According to DFT-r2SCAN, tetragonal La2RhPd3Ga4 (space group P-4m2, #115) has a σ_abs/V for a small spherical nanoparticle in water at λ = 400–700 nm of 24 μm²/μm³ and a σ_abs/V for a small spherical nanoparticle in water at λ = 700–1350 nm of 5.2 μm²/μm³. According to DFT-r2SCAN, cubic TiTaCrIr (space group F-43m, #216) has an Im ε_inter at ħω = 3 eV of 23 and an Im ε_inter at ħω = 5 eV of 14. According to DFT-r2SCAN, the 189Os Mössbauer spectrum of trigonal RbNaOsF6 (space group P312, #149) has an Os Mössbauer isomer shift with respect to the ¹⁸⁹Ir source of 1.53 mm/s. According to r²SCAN+rVV10, monoclinic K2PaNp2Se6 (space group C2/m, #12) has a magnitude of the spin contribution to the protactinium magnetic moment in the presence of SOC of 0.87 Bohr magnetons, a magnitude of the spin contribution to the neptunium magnetic moment in the presence of SOC of 3.55 Bohr magnetons and a total spin magnetization with SOC of 0.93 μB per formula unit. According to DFT-r2SCAN, Sr4CaFe2O6S2 (space group P-4m2) has a mh* (ab plane) of 1.2 m₀. According to DFT-r2SCAN, monoclinic Ca3La2Pt2 (space group C2/m, #12) has an elastic constant C46 of -3.5 GPa. At the DFT-r2SCAN level, orthorhombic MgAg2Ga3 (space group Cmmm, #65) shows an average Bader volume per Mg atom of 6.3 Å³, an average Bader volume per Ag atom of 21.1 Å³ and an average Bader volume per Ga atom of 19.2 Å³. At the DFT-r2SCAN level, Ni3PtSi4 (space group P21/m) shows an Im ε_inter at ħω = 0.5 eV of 42, an Im ε_inter at ħω = 0.75 eV of 21, an Im ε_inter at ħω = 1 eV of 15, an Im ε_inter at ħω = 1.25 eV of 14, an Im ε_inter at ħω = 1.5 eV of 16 and an Im ε_inter at ħω = 2 eV of 18. According to r²SCAN+U, triclinic V2O3F3 (space group P1, #1) has a heat of formation of -2.64 eV per atom. At the r²SCAN+U level, monoclinic Sr6FeIr2O12 (space group C2/m, #12) shows an incompressibility of 139 GPa. According to DFT-r2SCAN, Sr2Au4In3Ge (space group P-4m2) has a heat of formation of -0.56 eV per atom. According to r²SCAN+rVV10, K2AgSbS4 (space group Pnn2) has a 5p orbital population per Sb atom (occupied states) of 2.5, a 3p orbital population per S atom (occupied states) of 4.9 and a VBM-referenced center of mass of the occupied S 3p partial DOS of -2.53 eV. At the r²SCAN+rVV10 level, tetragonal Sr4ZnGa (space group P4/mmm, #123) (remark: metallic, and in good metals electrons carry most of the heat) shows a Pugh ratio (K/G) of 1.48, a longitudinal sound velocity of 3.31 km/s, a shear sound velocity of 1.97 km/s, an average sound speed v_avg of 2.19 km/s, a Debye temperature of 196 K and a κL,min of 0.37 W/mK. At the DFT-r2SCAN level, Mn6Zn2CN (space group P4/mmm) shows a log-log slope of magnetic moment versus volume of 0.73 and a bulk modulus B of 117 GPa. According to DFT-r2SCAN, tetragonal Mg2Ir2PdZn5 (space group P4/mbm, #127) has an Ir–Zn nearest-neighbor distance of 2.52 Å, a Mg–Ir nearest-neighbor distance of 2.58 Å and a Pd–Zn nearest-neighbor distance of 2.71 Å. According to DFT-r2SCAN, tetragonal Mg4Sn5 (space group I4/mmm, #139) has an Im ε_inter at ħω = 3 eV of 7.9 and an Im ε_inter at ħω = 5 eV of 1.9.